We ran AM05 on HfWO4 [I41md] and found that its DOS near E$_{F}$ (about ±0.4 eV) is 0.379 states/eV per atom.
We ran r²SCAN+SOC on HfTi$_{2}$Pt$_{9}$ [P$\bar{3}$m1] and found that its DOS near E$_{F}$ (about ±0.4 eV) is 0.540 states/eV per atom and its excess enthalpy over a mechanical mixture of Pm$\bar{3}$m TiPt$_{3}$ and Pm$\bar{3}$m HfPt$_{3}$ is 7.956 meV per atom.
We ran PBEsol on BaMg$_{2}$InGa [Fmm2] and found that its DOS near E$_{F}$ (about ±0.4 eV) is 0.557 states/eV per atom.
We ran PBEsol on Fe$_{2}$CoIr$_{6}$ [P$\bar{3}$1m] and found that its DOS near E$_{F}$ (about ±0.4 eV) is 1.080 states/eV per atom, its spin polarisation of the electronic states near the Fermi level is -4.21 %, its G$_{VRH}$ is 193.6 GPa, its Young's modulus (Voigt–Reuss–Hill average) is 481.2 GPa, its max. Γ phonon freq. (computed cell) is 289.7 cm⁻¹ and its highest spin magnetic moment among all atomic sites is 2.466 μ_B.